With DFT-PBEsol, we obtain for an Al dopant on a Cd site (next to 4 Te) in ordered CdS0.25Te0.75 (Pmm2) (1 of 16 replaced) a substitution energy of 0.5 eV.
With hybrid DFT (HSE06), we obtain for Bi substituting for Sn (next to 3 Ge and 1 Sn) in Sn5SiGe6 (P1) (1 in 10) (remark: doubtful: it includes the strain energy of another functional's geometry) a substitution energy of 0.8 eV.
With r2SCAN+rVV10, we obtain for Nb substituting for W (next to 6 Te) in WMoSeTe3 (P-6m2) (1 in 6) a substitution energy of -1.1 eV.
With rVV10, we obtain for a vanadium dopant on a Mo site in Cu2MoSe4 (I-42m) (1 of 5 replaced) a substitution energy of -0.4 eV.
Calculations on a Cl dopant on a S site (next to 2 Mo and 1 V) in ZrMo2VS8 (Pmm2) (1 of 16 replaced) with r2SCAN+D3(BJ) yield a substitution energy of -0.5 eV.
Calculations on a Ca dopant on a Mg site in Mg2NiCu3 (R-3m) (1 of 8 replaced) with vdW-DF3-opt2 (remark: doubtful: it includes the strain energy of another functional's geometry) yield a substitution energy of -0.2 eV.
Calculations on a N dopant on an O site (3-fold site) in MgNi4O8 (R-3m) (1 of 16 replaced) with DFT (r2SCAN) (remark: not the ground state) yield a substitution energy of 3.5 eV.
With r2SCAN+D3(BJ)-ATM, we obtain for a Sc dopant on a Hf site in HfNbWC3 (P3m1) (1 of 4 replaced) (remark: doubtful: the cells may differ in a second way, such as a distortion that only some of them made, so their differences needn't come from the stated change) a substitution energy of -0.3 eV.